First-principles data

rutile titanium dioxide in P42/mnm, No. 136, complex of a H interstitial defect and an Al atom occupying a Ti lattice site, charge -1, spin 1/2, about C1 symmetry, nucleus: Ti with 6 O at 1.97 to 2.04 Å, with the most spin
functional: HSE06
remark: not checked against measurements
quadrupole coupling constant eQV_zz/h for titanium-47: 29.9 MHz
asymmetry of the EFG tensor: 0.06

antiferrodistortive strontium titanate, Cr atom occupying a Ti lattice site, charge -1, spin 3/2, about C1 symmetry, nucleus: Ti with 6 O at 1.86 to 2.05 Å, 3.84 Å from the atom with the most spin, mean of 3 alike
functional: HSE06
remark: not checked against measurements; some of the distortion may be the host's own; its structure isn't quite that of the measured centre
quadrupole coupling constant eQV_zz/h for titanium-47: 3.47 MHz
asymmetry of the EFG tensor: 0.34